Calculated properties

1. osbornite (TiN), N-site F (F_{N}), 1 in 16: SevenNet-0 (machine-learned potential) substitution energy -0.2 eV
2. InAlPAs (space group Pmm2, no. 25), Al-site Sn (Sn_{Al}), 1 in 8: DFT-PBEsol substitution energy 1.7 eV